DFT results

crystal  space group  functional  bulk modulus K [GPa]  experiment
MnVO3-II  -  DFT-r2SCAN  213  -
MoTe3O9  P31c  DFT-PBEsol  48  -
SrNd2B15H2  I4/mmm, No. 139  DFT-r2SCAN  141  -
TlGaAl2As4  I-4, No. 82  r2SCAN+rVV10  69  -
Ti2Zn3Al3  Pmmm  DFT-r2SCAN  116  -
CaGeTe2  Pm, No. 6  r2SCAN+rVV10  35  -
LuMgHf2N4  Imma  DFT-PBEsol  217  -
Os2PoTe3  R-3, No. 148  r2SCAN+rVV10  138  -
BaSb2B2O7  R32, No. 155  r2SCAN+rVV10  85  -
MnFeNi2B4  Pmm2  DFT-r2SCAN  250  -
Sr5Ca4MgTe10  P-1, No. 2  DFT-r2SCAN  38  -
TiGeAs  P4/nmm  DFT-PBEsol  126  -
Mn15FeO32(NO2)  P1, No. 1  r2SCAN+U  140  -
MnFe  P4/mmm, No. 123  DFT-r2SCAN  123  -
cubic GaP  -  DFT-r2SCAN  88  bulk modulus 88 GPa (zincblende)
vacancy-ordered double perovskite K2TiCl6  -  r2SCAN+U+rVV10  21  -